DFT results

Na7EuBe8SiO4(AsO4)7 (I-4, #82) by r²SCAN → calculated energy gap 0.37 eV